Crystal; Case; Method; Remark; Transition-state destabilization relative to the clean surface, both energies referenced to the gas (positive = less stable) [eV]
the reaction NH3* + F* → NH2* + HF* on Mo(110) precovered with 10.7 F per nm²; 1.12 nm² cell; r2SCAN+rVV10//rev-vdW-DF2; "the same calculation in rev-vdW-DF2 missed its lab check on clean surfaces' barriers; the layer has a lower arrangement that the search missed; the layer rearranges into a higher form than its reference, and a lower one may exist"; 0.15
the reaction Ru(C6H6)(chd)* → Ru(cyclo[CCHCHCHCHCH])(chd)* + H* on Ru(0001) precovered with 1.3 chd per nm²; 1.59 nm² cell, chd: 1,3-cyclohexadiene; RPBE//rev-vdW-DF2; the search may have missed a lower arrangement of the layer; 0.55